{"compound": "fergusonite NbLaO4", "system": "-1.6% uniaxial strain along [001]", "method": "DFT (r2SCAN)", "static dielectric constant": 23.8, "observed": "unstrained NbLaO4 (C2/c): static permittivity = 19.3 (ceramic, microwave frequency)"}
{"compound": "La2STeH2", "space_group": "P-3m1", "method": "DFT (r2SCAN)", "static dielectric constant": 15.2}
{"compound": "ordered Mg0.25Cd0.75Se0.5S0.5", "space_group": "Cmm2", "method": "DFT (PBEsol)", "remark": "doubtful", "static dielectric constant": 9.4}
{"compound": "Cu2MgSiS4", "space_group": "Pmn21", "system": "-3.6% biaxial strain in the (010) plane", "method": "DFT (r2SCAN)", "static dielectric constant": 8.0}